AsGaNa in #12, under 1.5 GPa pressure; r²SCAN (remark: without LO-TO splitting); top optical phonon: 271 cm-1
Al6P5As in P-4m2, -1.6% uniaxial strain along [001]; r²SCAN (remark: without LO-TO splitting); top optical phonon: 484 cm-1